Calculated properties

Formula; System; Theory; Remark; Solute segregation energy to the energetically preferred site from a substitutional site in bulk Al3Sc (negative if bound) [eV]
Cu substituting for Al at the coincidence interface of Al3Sc(111) with N-terminated wurtzite AlN(000-1); one solute atom per 1.16 nm², matched at 4:13 surface cells, rotated by 13.9°, AlN strained by 3.2% and 3.2%; DFT-PBEsol; "not checked against measurements; an idealized interface, with no sites tried inside the AlN"; -0.15